[PBEsol on HSE06 geometries] Si (elemental silicon), C-C pair (C_Si–C_i), charge 0, spin 1, about D2d symmetry, nucleus: Si with 4 Si at 2.35 to 2.36 Å, 7.22 Å from the atom with the most spin, mean of 8 alike: Voronoi spin population of the atom = 0.010 electrons